Calculated properties

r2SCAN + spin-orbit coupling predicts that AuPd6Rh (No. 123) has a magnetocrystalline anisotropy coefficient of 1.17 MJ/m³, an E_MAE of 0.89 meV per magnetic atom, a μ₀H_a of 8.0 T, a dimensionless magnetic hardness (κ) of 3.28 and a BH_max limit of 27 kJ/m³.

r2SCAN + spin-orbit coupling gives VMnCuO4 (No. 63) a magnetocrystalline anisotropy coefficient of 0.067 MJ/m³.

r2SCAN + spin-orbit coupling predicts that SnFeZr (No. 189) has a magnetocrystalline anisotropy coefficient of 0.053 MJ/m³ and an E_MAE of 0.018 meV per magnetic atom.

r2SCAN + spin-orbit coupling gives GaMnF5 (No. 15) a magnetocrystalline anisotropy coefficient of 0.0063 MJ/m³ and an E_MAE of 0.0035 meV per magnetic atom.

r2SCAN + spin-orbit coupling predicts that Mn2RhS4 (C2/m) has a magnetocrystalline anisotropy coefficient of 0.098 MJ/m³ and an E_MAE of 0.036 meV per magnetic atom.

r2SCAN + spin-orbit coupling predicts that Ru2FeCr (No. 123) has a magnetocrystalline anisotropy coefficient of -0.73 MJ/m³ and an E_MAE of -0.12 meV per magnetic atom.

r2SCAN + spin-orbit coupling gives Co12Y2B7 (No. 174) a magnetocrystalline anisotropy coefficient of -0.48 MJ/m³ and an E_MAE of -0.20 meV per magnetic atom.

r2SCAN + spin-orbit coupling gives Zn2Co4Mn2C (No. 139) a magnetocrystalline anisotropy coefficient of -0.47 MJ/m³ and an E_MAE of -0.049 meV per magnetic atom.

r2SCAN + spin-orbit coupling predicts that RhFeCaC2 (No. 119) has a magnetocrystalline anisotropy coefficient of 0.60 MJ/m³ and an E_MAE of 0.24 meV per magnetic atom.

r2SCAN + spin-orbit coupling gives VBiTlI6 (No. 149) a magnetocrystalline anisotropy coefficient of 0.21 MJ/m³ and an E_MAE of 0.49 meV per magnetic atom.

r2SCAN + spin-orbit coupling gives Fe2Y3Ge3 (No. 63) a magnetocrystalline anisotropy coefficient of 0.094 MJ/m³ and an E_MAE of 0.046 meV per magnetic atom.

r2SCAN + spin-orbit coupling predicts that α-MnSO4 has a magnetocrystalline anisotropy coefficient of 0.052 MJ/m³ and an E_MAE of 0.024 meV per magnetic atom.

r2SCAN + spin-orbit coupling predicts that NiCo2 (No. 12) has a magnetocrystalline anisotropy coefficient of 0.16 MJ/m³, an E_MAE of 0.010 meV per magnetic atom, a μ₀H_a of 0.25 T, a dimensionless magnetic hardness (κ) of 0.28 and a BH_max limit of 267 kJ/m³.

r2SCAN + spin-orbit coupling predicts that PdRh5Fe2 (No. 139) has a magnetocrystalline anisotropy coefficient of 0.097 MJ/m³, an E_MAE of 0.033 meV per magnetic atom, a μ₀H_a of 0.26 T, a dimensionless magnetic hardness (κ) of 0.38 and a BH_max limit of 140 kJ/m³.

r2SCAN + spin-orbit coupling predicts that AuNiFe2 (No. 99) has a magnetocrystalline anisotropy coefficient of 0.91 MJ/m³, an E_MAE of 0.099 meV per magnetic atom, a μ₀H_a of 1.6 T, a dimensionless magnetic hardness (κ) of 0.73 and a BH_max limit of 423 kJ/m³.

r2SCAN + spin-orbit coupling predicts that Ni7MnAs2 (No. 139) has a magnetocrystalline anisotropy coefficient of -0.26 MJ/m³ and an E_MAE of -0.20 meV per magnetic atom.